Simulation summary

## Zr$_{2}$Zn in I4/mmm, #139
r²SCAN results
lowest Γ-point phonon frequency excluding acoustic modes (imaginary reported as negative): 150.7 cm⁻¹

## TaV$_{2}$N$_{3}$ in R32, #155
GGA-PBEsol results
lowest Γ-point phonon frequency excluding acoustic modes (imaginary reported as negative): 296.5 cm⁻¹

## TiOs$_{2}$Sn in Fm$\bar{3}$m, #225
GGA-PBEsol results
lowest Γ-point phonon frequency excluding acoustic modes (imaginary reported as negative): 174.6 cm⁻¹

## Rb$_{2}$Li$_{2}$ZnCdSe$_{4}$ in C222, #21
PBEsol+D3(BJ) results
lowest Γ-point phonon frequency excluding acoustic modes (imaginary reported as negative): 59.11 cm⁻¹

## rutile-type MgH$_{2}$, P = 4.5 GPa
GGA-PBEsol results
lowest Γ-point phonon frequency excluding acoustic modes (imaginary reported as negative): 65.90 cm⁻¹

## Cu3Au-type PtNi$_{3}$, -1% biaxial strain parallel to (110)
GGA-PBEsol results
lowest Γ-point phonon frequency excluding acoustic modes (imaginary reported as negative): 160.8 cm⁻¹

## WAu4 in R-3m
PET-OMat-S (machine-learned potential) results
lowest Γ-point phonon frequency excluding acoustic modes (imaginary reported as negative): 29.67 cm⁻¹

## BaZnO$_{2}$ in Cmcm, #63, +1% biaxial strain parallel to (010)
GGA-PBEsol results
lowest Γ-point phonon frequency excluding acoustic modes (imaginary reported as negative): 70.96 cm⁻¹
average high-frequency dielectric constant: 4.581
zero-frequency electronic refractive index (directional average): 2.140

## LuMoO$_{4}$Br in P$\bar{1}$, #2, uniaxial [001] strain of +0.8%
GGA-PBEsol results
lowest Γ-point phonon frequency excluding acoustic modes (imaginary reported as negative): 48.08 cm⁻¹

## Cs$_{2}$TiBr$_{6}$ in Fm$\bar{3}$m, #225
GGA-PBEsol results
lowest Γ-point phonon frequency excluding acoustic modes (imaginary reported as negative): 36.41 cm⁻¹

## MgTe in P$\bar{3}$m1, #164
rev-vdW-DF2 results
lowest Γ-point phonon frequency excluding acoustic modes (imaginary reported as negative): 57.67 cm⁻¹
Tr(κ$_{L}$)/3 at 300 K: 4.363 W/mK
phonon thermal conductivity perpendicular to the c-axis at 300 K: 6.026 W/mK
c-axis component of the lattice thermal conductivity tensor at 300 K: 1.036 W/mK
isotopically pure lattice thermal conductivity κ$_{pure}$ at 300 K, averaged over x, y and z: 4.439 W/mK

## Pb$_{2}$Ge$_{2}$PAs$_{3}$ in C2, #5
r²SCAN results
lowest Γ-point phonon frequency excluding acoustic modes (imaginary reported as negative): 25.96 cm⁻¹